First-principles data

Crystal & Space group & Case & Theory & Remark & Surface formation energy [J/m^2] \\
\hline
Ca5V2O10 & P21/c & (100) surface, another cut & r²SCAN+U & may be polar & 1.29 \\